Calculated properties

DFT-r2SCAN gives S segregated at the Σ7 (321)[-111] symmetric tilt grain boundary in fcc Ir (one solute atom per 0.83 nm²) (remark: this method missed its lab check) a segregation energy from a substitutional site in bulk Ir (negative if bound) (most stable site) of -2.04 eV.